Calculated properties

crystal  space group  case  theory  remark  result
InGaZnO$_4$ (IGZO)  P2/m  Hg dopant on a Ga site (Hg$_{\mathrm{Ga}}$), ordered cation arrangement, net magnetization 1 μB (q = 0), 0 μB (q = -1)  r2SCAN + one-dimensional multiphonon theory with HSE06 coupling  such values missed their lab check badly, and real capture can be far faster  direct multiphonon electron capture cross-section at 300 K, charge state 0 6.6e-16 cm²
CNC(CH3)NC* on Ru(0001)  -  -  r2SCAN+rVV10//rev-vdW-DF2  the same calculation in rev-vdW-DF2 missed its lab check  reaction energy to form it from the gases CH$_4$, NH$_3$ and H$_2$ 5.28 eV